Simulation summary

r2SCAN meta-GGA gives In-deficient site (V_In) with added H close to the a-HfO2/a-In3GaZn2O8 interface (3.2 Å into the amorphous In3GaZn2O8 from interface 1) (remark: one site in one model; one charge is only metastable; the glass itself may hold the carrier; includes a wider rearrangement of the stack; the same calculation in HSE06 missed its lab check) an E(+2/+1) − EV, with EV of amorphous In3GaZn2O8 of -0.07 eV and an E(+1/0) − EV, with EV of amorphous In3GaZn2O8 of -0.26 eV.
r²SCAN+rVV10 predicts that the P21/c monoclinic phase of HfO2 with Al dopants on 3.12% of cation sites and Nb co-dopants on 3.12% (stress-free, one quasi-random Hf30AlNbO64 cell) has a lattice angle β of 99.1 deg and a V/N_cation of 34.02 Å^3.
rev-vdW-DF2 predicts that the reaction Ir(MeCp)(cod)* → Ir(cyclo[CCH2CH2CHCHCH2CH2CH])(MeCp)* + H* on Ir(211) (cod: 1,5-cyclooctadiene) (remark: this method missed its lab check) has an activation energy from the adsorbed reactant of 0.33 eV and a saddle-point energy with respect to the gaseous reactant of -4.04 eV.
DD-PBE0 on HSE06 geometries gives Al on Si's site in β-Si3N4 in P63/m (charge 0, spin 1/2, about Cs symmetry, nucleus: Si with 4 N at 1.73 to 1.74 Å, 3.36 Å from the atom with the most spin, mean of 4 alike) (remark: the isotropic part lacks core polarization) an isotropic part of the ²⁹Si hyperfine tensor of 4.81 MHz and an axial component b of the ²⁹Si hyperfine tensor (A∥ = a + 2b) of -0.49 MHz.